Simulation summary

The reaction Si3H8 → SiH2(SiH3)* + SiH3* (opening one of the surface's Si-Si bonds) on H-passivated Si(110) with a single H bonded to every outermost Si atom (1.25 nm² cell) was studied in r2SCAN+rVV10, where its Si-Si distance at the transition state (a bond that the reaction forms, shorter of two) equals 2.49 Å, its Si-Si distance at the transition state (a bond that the reaction forms, longer of two) equals 2.74 Å, its Si-Si distance at the transition state (a bond that the reaction breaks, shorter of two) equals 2.41 Å, its Si-Si distance at the transition state (a bond that the reaction breaks, longer of two) equals 2.93 Å and its lower bound on the imaginary frequency along the reaction coordinate at the transition state equals 350 1/cm.